Simulation summary

SiO₂(101) (α-cristobalite, 4.9 single silanols/nm²), band of the S-H stretch of SH bonded to Hf (one mode per cell) at the reacting site after the step O-Hf(OMe)3* + H2S → O-Hf(OMe)2(SH)* + MeOH (earlier: Hf(OMe)4 monomer binds at O-H and loses OMe as MeOH), 1.6 nm² cell
functional: PBEsol
remark: not checked against measurements; the product may have lower forms
infrared intensity I_⊥ (per cell, field perpendicular to the surface plane): 0.2 km/mol